Relaxed structures from a DFT study of the reaction SiH3CH3(g) → SiH3* + CH3* (dissociative adsorption) at the two atoms of one dimer (bare Ge and bare Ge) on otherwise Cl-covered Ge(001)-2×1

They can include metastable forms and reference structures, such as a clean host or a free molecule. Learned potentials proposed many of the starting structures, and made any amorphous part.

A slab (CCl14Ge112H38Si), relaxed in r2SCAN+rVV10 with the first 64 atoms held:
166
Lattice="16.001 0 0 0 16.001 0 0 0 27.5" pbc="T T F"
H 2 0.829 6
H 6 0.829 6
H 10.001 0.829 6
H 14.001 0.829 6
H 2 3.171 6
H 6 3.171 6
H 10.001 3.171 6
H 14.001 3.171 6
H 2 4.829 6
H 6 4.829 6
H 10.001 4.829 6
H 14.001 4.829 6
H 2 7.171 6
H 6 7.171 6
H 10.001 7.171 6
H 14.001 7.171 6
H 2 8.83 6
H 6 8.83 6
H 10.001 8.83 6
H 14.001 8.83 6
H 2 11.172 6
H 6 11.172 6
H 10.001 11.172 6
H 14.001 11.172 6
H 2 12.83 6
H 6 12.83 6
H 10.001 12.83 6
H 14.001 12.83 6
H 2 15.172 6
H 6 15.172 6
H 10.001 15.172 6
H 14.001 15.172 6
Ge 2 2 7
Ge 6 2 7
Ge 10.001 2 7
Ge 14.001 2 7
Ge 2 6 7
Ge 6 6 7
Ge 10.001 6 7
Ge 14.001 6 7
Ge 2 10.001 7
Ge 6 10.001 7
Ge 10.001 10.001 7
Ge 14.001 10.001 7
Ge 2 14.001 7
Ge 6 14.001 7
Ge 10.001 14.001 7
Ge 14.001 14.001 7
Ge 0 2 8.414
Ge 4 2 8.414
Ge 8.001 2 8.414
Ge 12.001 2 8.414
Ge 0 6 8.414
Ge 4 6 8.414
Ge 8.001 6 8.414
Ge 12.001 6 8.414
Ge 0 10.001 8.414
Ge 4 10.001 8.414
Ge 8.001 10.001 8.414
Ge 12.001 10.001 8.414
Ge 0 14.001 8.414
Ge 4 14.001 8.414
Ge 8.001 14.001 8.414
Ge 12.001 14.001 8.414
Ge 4.03 0 9.826
Ge 7.977 0 9.826
Ge 12.024 0 9.827
Ge 15.972 0 9.823
Ge 4.03 4 9.824
Ge 7.979 4.001 9.826
Ge 12.027 3.997 9.82
Ge 15.965 4.003 9.827
Ge 4.024 8 9.818
Ge 7.979 8.001 9.815
Ge 12.036 8 9.816
Ge 15.967 8.001 9.82
Ge 4.03 12 9.824
Ge 7.979 12 9.826
Ge 12.027 12.004 9.82
Ge 15.965 11.999 9.827
Ge 10.007 8 11.142
Ge 2 0 11.16
Ge 9.999 0 11.175
Ge 1.999 3.998 11.156
Ge 10.007 3.999 11.165
Ge 1.996 8.001 11.152
Ge 2 12.003 11.156
Ge 10.007 12.001 11.166
Ge 6.005 0 11.314
Ge 14.001 0 11.31
Ge 6.004 4.002 11.312
Ge 13.989 4.01 11.317
Ge 6 8 11.291
Ge 14.003 8 11.312
Ge 6.004 11.999 11.313
Ge 13.99 11.991 11.317
Ge 1.999 2.001 12.537
Ge 10.002 2.004 12.549
Ge 1.995 6.001 12.529
Ge 10.044 6.009 12.521
Ge 1.995 10 12.53
Ge 10.043 9.991 12.521
Ge 1.999 14 12.537
Ge 10.002 13.997 12.55
Ge 6.009 2.003 12.772
Ge 13.992 2.002 12.763
Ge 6.012 6.015 12.757
Ge 13.944 6.008 12.778
Ge 6.012 9.986 12.756
Ge 13.944 9.993 12.777
Ge 6.009 13.998 12.772
Ge 13.992 13.999 12.763
Ge 0.061 5.986 14.047
Ge 8.121 6.026 14.037
Ge 0.061 10.015 14.048
Ge 8.12 9.975 14.038
Ge 0.083 2 14.076
Ge 3.914 1.999 14.078
Ge 8.091 2.011 14.102
Ge 11.914 2.015 14.094
Ge 3.915 5.996 14.072
Ge 11.882 6.173 14.141
Ge 11.883 9.828 14.14
Ge 3.915 10.005 14.073
Ge 0.084 14.001 14.076
Ge 3.914 14.003 14.078
Ge 8.091 13.99 14.103
Ge 11.914 13.987 14.094
Ge 8.99 8 15.208
Ge 0.736 0 15.331
Ge 3.256 0 15.333
Ge 8.748 0 15.344
Ge 11.272 0.001 15.341
Ge 0.732 4.005 15.327
Ge 3.254 4.001 15.326
Ge 8.779 4.038 15.301
Ge 11.304 4.073 15.283
Ge 0.668 8 15.289
Ge 3.18 8.001 15.281
Ge 11.304 11.929 15.282
Ge 0.732 11.995 15.327
Ge 3.254 12.001 15.326
Ge 8.78 11.962 15.302
Ge 11.496 8.001 15.858
H 6.155 6.763 16.376
H 6.166 9.259 16.398
H 8.13 7.997 16.691
Si 6.524 8.003 17.084
Cl 4.016 4.043 17.347
Cl 11.981 4.064 17.339
Cl 8.035 4.179 17.339
Cl 15.948 8 17.322
Cl 8.04 11.822 17.342
Cl 11.985 11.939 17.337
Cl 4.016 11.961 17.348
Cl 0.002 -0.001 17.355
Cl 3.994 0.001 17.357
Cl 8.014 0 17.371
Cl 11.998 0.001 17.368
Cl 0.007 4.016 17.354
Cl 3.761 8.001 17.423
Cl 0.007 11.985 17.354
C 6.787 7.99 18.915
H 7.287 7.065 19.205
H 7.417 8.835 19.197
H 5.84 8.065 19.449

A slab (CCl14Ge112H38Si), relaxed in r2SCAN+rVV10 with the first 64 atoms held:
166
Lattice="16.001 0 0 0 16.001 0 0 0 27.5" pbc="T T F"
H 2 0.829 6
H 6 0.829 6
H 10.001 0.829 6
H 14.001 0.829 6
H 2 3.171 6
H 6 3.171 6
H 10.001 3.171 6
H 14.001 3.171 6
H 2 4.829 6
H 6 4.829 6
H 10.001 4.829 6
H 14.001 4.829 6
H 2 7.171 6
H 6 7.171 6
H 10.001 7.171 6
H 14.001 7.171 6
H 2 8.83 6
H 6 8.83 6
H 10.001 8.83 6
H 14.001 8.83 6
H 2 11.172 6
H 6 11.172 6
H 10.001 11.172 6
H 14.001 11.172 6
H 2 12.83 6
H 6 12.83 6
H 10.001 12.83 6
H 14.001 12.83 6
H 2 15.172 6
H 6 15.172 6
H 10.001 15.172 6
H 14.001 15.172 6
Ge 2 2 7
Ge 6 2 7
Ge 10.001 2 7
Ge 14.001 2 7
Ge 2 6 7
Ge 6 6 7
Ge 10.001 6 7
Ge 14.001 6 7
Ge 2 10.001 7
Ge 6 10.001 7
Ge 10.001 10.001 7
Ge 14.001 10.001 7
Ge 2 14.001 7
Ge 6 14.001 7
Ge 10.001 14.001 7
Ge 14.001 14.001 7
Ge 0 2 8.414
Ge 4 2 8.414
Ge 8.001 2 8.414
Ge 12.001 2 8.414
Ge 0 6 8.414
Ge 4 6 8.414
Ge 8.001 6 8.414
Ge 12.001 6 8.414
Ge 0 10.001 8.414
Ge 4 10.001 8.414
Ge 8.001 10.001 8.414
Ge 12.001 10.001 8.414
Ge 0 14.001 8.414
Ge 4 14.001 8.414
Ge 8.001 14.001 8.414
Ge 12.001 14.001 8.414
Ge 4.03 0 9.824
Ge 7.978 0 9.825
Ge 12.029 -0.001 9.823
Ge 15.974 0 9.822
Ge 4.028 4.001 9.823
Ge 7.978 4.001 9.825
Ge 12.028 4 9.824
Ge 15.965 4.002 9.827
Ge 4.023 8 9.819
Ge 7.976 8.001 9.816
Ge 12.033 8 9.821
Ge 15.968 8.001 9.82
Ge 4.027 12 9.823
Ge 7.978 12.001 9.825
Ge 12.027 12.001 9.824
Ge 15.964 11.999 9.826
Ge 10.001 7.998 11.148
Ge 2.001 0.001 11.16
Ge 1.997 4 11.157
Ge 10.004 4.001 11.169
Ge 1.995 8.002 11.153
Ge 1.996 12.004 11.155
Ge 10.003 11.998 11.169
Ge 10.005 15.998 11.167
Ge 6.004 -0.001 11.31
Ge 14.003 0 11.309
Ge 6.004 4 11.309
Ge 13.992 4.013 11.322
Ge 6 8 11.294
Ge 14.004 8 11.313
Ge 6.004 12.002 11.308
Ge 13.992 11.988 11.322
Ge 2.001 2.002 12.536
Ge 10.01 1.998 12.544
Ge 1.993 6.002 12.529
Ge 10.03 6.011 12.536
Ge 1.991 10.003 12.528
Ge 10.031 9.986 12.534
Ge 1.999 14.001 12.535
Ge 10.006 13.998 12.546
Ge 6.004 2.001 12.766
Ge 13.999 2.001 12.763
Ge 6.002 6.01 12.756
Ge 13.957 6.014 12.786
Ge 6.001 9.992 12.754
Ge 13.956 9.988 12.785
Ge 6.005 14 12.768
Ge 13.997 14 12.763
Ge 0.088 2.001 14.077
Ge 3.913 2 14.078
Ge 8.093 1.998 14.083
Ge 11.921 2.01 14.094
Ge 0.074 6.001 14.065
Ge 3.909 6.002 14.068
Ge 8.096 6.01 14.064
Ge 11.884 6.169 14.138
Ge 11.884 9.834 14.137
Ge 0.073 10.002 14.064
Ge 3.908 10.005 14.063
Ge 8.097 9.99 14.059
Ge 0.086 14.001 14.077
Ge 3.912 14.002 14.077
Ge 8.091 13.995 14.091
Ge 11.918 13.988 14.093
Ge 9.003 8 15.179
Ge 0.738 0 15.331
Ge 3.259 0.001 15.333
Ge 11.271 -0.001 15.342
Ge 0.737 4.007 15.327
Ge 3.259 4.005 15.326
Ge 8.787 4.009 15.293
Ge 11.306 4.069 15.278
Ge 0.729 8.002 15.317
Ge 3.251 8.006 15.31
Ge 11.305 11.932 15.283
Ge 0.735 11.995 15.326
Ge 3.257 12 15.326
Ge 8.784 11.98 15.304
Ge 8.748 15.998 15.34
Ge 11.502 8.003 15.845
H 8.013 8.03 16.685
Cl 4.013 4.027 17.348
Cl 8.071 4.055 17.343
Cl 11.95 4.088 17.349
Cl 4.03 8.031 17.333
Cl 15.976 8.002 17.339
Cl 8.053 11.88 17.342
Cl 11.974 11.927 17.343
Cl 4.002 11.991 17.349
Cl 0.004 0 17.355
Cl 3.994 0.003 17.357
Cl 11.995 0.003 17.371
Cl 0.008 4.004 17.354
Cl 0.01 11.996 17.354
Cl 8.007 15.998 17.363
H 6.748 6.695 18.183
Si 7.758 7.769 18.22
H 9.8 6.425 18.543
H 7.199 9.071 18.635
H 10.094 8.14 18.906
C 9.375 7.324 18.992
H 9.215 7.124 20.055

A slab (CCl14Ge112H38Si), relaxed in r2SCAN+rVV10 with the first 64 atoms held:
166
Lattice="16.001 0 0 0 16.001 0 0 0 27.5" pbc="T T F"
H 2 0.829 6
H 6 0.829 6
H 10.001 0.829 6
H 14.001 0.829 6
H 2 3.171 6
H 6 3.171 6
H 10.001 3.171 6
H 14.001 3.171 6
H 2 4.829 6
H 6 4.829 6
H 10.001 4.829 6
H 14.001 4.829 6
H 2 7.171 6
H 6 7.171 6
H 10.001 7.171 6
H 14.001 7.171 6
H 2 8.83 6
H 6 8.83 6
H 10.001 8.83 6
H 14.001 8.83 6
H 2 11.172 6
H 6 11.172 6
H 10.001 11.172 6
H 14.001 11.172 6
H 2 12.83 6
H 6 12.83 6
H 10.001 12.83 6
H 14.001 12.83 6
H 2 15.172 6
H 6 15.172 6
H 10.001 15.172 6
H 14.001 15.172 6
Ge 2 2 7
Ge 6 2 7
Ge 10.001 2 7
Ge 14.001 2 7
Ge 2 6 7
Ge 6 6 7
Ge 10.001 6 7
Ge 14.001 6 7
Ge 2 10.001 7
Ge 6 10.001 7
Ge 10.001 10.001 7
Ge 14.001 10.001 7
Ge 2 14.001 7
Ge 6 14.001 7
Ge 10.001 14.001 7
Ge 14.001 14.001 7
Ge 0 2 8.414
Ge 4 2 8.414
Ge 8.001 2 8.414
Ge 12.001 2 8.414
Ge 0 6 8.414
Ge 4 6 8.414
Ge 8.001 6 8.414
Ge 12.001 6 8.414
Ge 0 10.001 8.414
Ge 4 10.001 8.414
Ge 8.001 10.001 8.414
Ge 12.001 10.001 8.414
Ge 0 14.001 8.414
Ge 4 14.001 8.414
Ge 8.001 14.001 8.414
Ge 12.001 14.001 8.414
Ge 4.027 0 9.822
Ge 7.978 0 9.824
Ge 12.032 0 9.821
Ge 15.973 0 9.823
Ge 4.028 4.002 9.824
Ge 7.978 4.001 9.825
Ge 12.029 4 9.824
Ge 15.965 4.002 9.827
Ge 4.023 8 9.82
Ge 7.976 8 9.818
Ge 12.031 8 9.823
Ge 15.966 8 9.821
Ge 4.027 11.999 9.824
Ge 7.977 12.001 9.825
Ge 12.027 12 9.825
Ge 15.966 12 9.826
Ge 2.001 0 11.16
Ge 10.009 -0.002 11.161
Ge 1.997 3.999 11.157
Ge 10.004 4.002 11.167
Ge 1.995 8.001 11.154
Ge 9.999 7.998 11.153
Ge 1.997 12.002 11.157
Ge 10.002 11.996 11.168
Ge 6.001 0 11.305
Ge 14.001 0.001 11.311
Ge 6.005 4.003 11.31
Ge 13.993 4.013 11.322
Ge 6 8 11.296
Ge 14.002 8 11.315
Ge 6.004 12 11.309
Ge 13.994 11.99 11.32
Ge 2 2.001 12.536
Ge 10.012 1.998 12.537
Ge 1.993 6.001 12.53
Ge 10.029 6.008 12.54
Ge 1.993 10.001 12.53
Ge 10.027 9.987 12.54
Ge 2 14.001 12.536
Ge 10.012 14 12.538
Ge 5.999 2 12.762
Ge 13.994 2.002 12.766
Ge 6.002 6.012 12.761
Ge 13.957 6.011 12.789
Ge 6 9.99 12.759
Ge 13.961 9.992 12.783
Ge 6 14.002 12.762
Ge 13.995 13.999 12.764
Ge 0.085 2.001 14.075
Ge 3.912 2 14.079
Ge 8.092 1.996 14.066
Ge 11.914 2.015 14.097
Ge 0.075 6.002 14.066
Ge 3.908 6 14.07
Ge 8.098 6.01 14.072
Ge 11.884 6.16 14.142
Ge 11.889 9.842 14.132
Ge 0.075 9.999 14.066
Ge 3.907 10.002 14.069
Ge 8.093 9.991 14.072
Ge 0.086 14.001 14.075
Ge 3.912 14.002 14.079
Ge 8.091 14.005 14.069
Ge 11.916 13.99 14.096
Ge 9.022 8.001 15.179
Ge 0.737 0 15.33
Ge 3.257 0.001 15.334
Ge 8.743 0.001 15.331
Ge 11.265 0.001 15.341
Ge 0.733 4.006 15.325
Ge 3.254 4.003 15.329
Ge 8.764 4 15.296
Ge 11.288 4.067 15.296
Ge 0.734 8 15.323
Ge 3.26 8.002 15.32
Ge 11.293 11.933 15.285
Ge 0.733 11.995 15.324
Ge 3.255 12 15.328
Ge 8.771 11.998 15.291
Ge 11.517 8.009 15.827
H 8.111 8.026 16.75
Cl -0.001 4.003 17.35
Cl 7.937 3.995 17.302
Cl 4.072 8.003 17.328
Cl 15.971 8 17.342
Cl -0.001 11.998 17.35
Cl 7.986 11.977 17.313
Cl -0.001 0 17.353
Cl 3.99 0.002 17.359
Cl 3.982 4.014 17.358
Cl 11.94 4.069 17.362
Cl 11.936 11.912 17.357
Cl 3.988 11.991 17.355
Cl 7.994 15.998 17.351
Cl 11.981 15.998 17.372
H 9.533 6.503 17.975
Si 8.55 7.578 18.205
H 10.045 9.519 18.52
H 7.257 7.07 18.712
C 9.218 9.065 19.069
H 8.446 9.819 19.217
H 9.594 8.754 20.047
